DFT results

[transition-state theory on optB88-vdW//r²SCAN+rVV10] amorphous HfO2 with 6.7 OH per nm², reaction O-H* + InCp → O-In* + CpH (InCp = (cyclopentadienyl)indium), 1.19 nm² cell, gas at 10 Pa (remark: r2SCAN+rVV10 missed its lab check on sticking probabilities; one patch of a glass that a learned potential made): log₁₀ of the net reaction rate per surface site (s⁻¹) at 150 °C, side reactions ignored = 2.3, log₁₀ of the net reaction rate per surface site (s⁻¹) at 250 °C, side reactions ignored = 1.9, log₁₀ of the net reaction rate per surface site (s⁻¹) at 350 °C, side reactions ignored = 1.6, log₁₀ of the net reaction rate per surface site (s⁻¹) at 450 °C, side reactions ignored = 1.4